Simulation summary

According to harmonic transition-state theory on r2SCAN+rVV10//rev-vdW-DF2, the reaction Si3H8* → SiH3SiHSiH3* + H* on Ni/Si-terminated NiSi(111) precovered with 1.7 CH2CHCH2 per nm² (1.16 nm² cell) (remark: the same calculation in rev-vdW-DF2 missed its lab check on clean surfaces' barriers; getting through the layer probably has a higher barrier) has a log10(kf/s⁻¹) at 200 °C of 12.9, a log10(kf/s⁻¹) at 300 °C of 12.7, a log10(kf/s⁻¹) at 400 °C of 12.5, a log10 of the reverse rate constant in s⁻¹ at 300 °C, per site at unit coverages of 0.4 and a log10 of the reactive sticking coefficient at 300 °C, neglecting site blocking by the layer of 0.0.